1. LaIrH6 [R-3m], +1.2% biaxial strain in the (11-20) plane: r2SCAN meta-GGA strain energy per atom 1.275 meV atom⁻¹, mean in-plane stress (negative in compression) 1.784 GPa
2. CaGeBr4 [C2/m], on the lattice of CaGeCl4: HSE06 hybrid DFT calculated Eg (direct) 3.318 eV
3. tantalum zirconium vanadium nitride (TaZrVN3) [#143]: MS2 DOS near EF (about ±0.4 eV) 0.335 states/eV per atom
4. NaCd2ScSe3S [#8]: r2SCAN meta-GGA V/N 29 Å³ per atom
5. Y4AsP2Te [#65], on the lattice of Sc4AsP2Te: MACE-MPA-0 (machine-learned potential) (remark: without LO-TO splitting) ω_max(Γ) 320 cm⁻¹
6. Ba-Ca-Cu compound BaCaCu [#107]: DFT (PBEsol) θD from the mean sound velocity 179.5 K
7. SbGaO3 [#54]: r²SCAN+D3(BJ)-ATM lowest zone-center optical phonon frequency (negative if imaginary) -103.2 cm⁻¹, average high-frequency dielectric constant 4.717, directionally averaged long-wavelength refractive index 2.172
8. RbCdIrBr4Cl2 [C2], +3.6% biaxial strain in the (100) plane: TASK calculated bandgap 2.5 eV